First-principles data

DFT (r2SCAN) run on bare cubic TaN(100), recoil ejection of N from the surface, PKA: outermost N, 5 N-Ta bonds to the surface, polar angle 50° from the outward normal, random unblocked azimuth, 0.77 nm² cell, 0 K finished: mean N-Ta bond length between it and the substrate before the kick = 2.25 angstrom, pre-kick Bader charge of the kicked N = -1.73 e, mean partial charge from Bader analysis on the tantalum attached to it before momentum transfer = 1.79 e